Task: estimate the PET-OMat-S (machine-learned potential) result for Ta2NbN3 (P-62c) (remark: without LO-TO splitting).
Answer: highest-frequency Γ mode without LO–TO splitting 664 cm⁻¹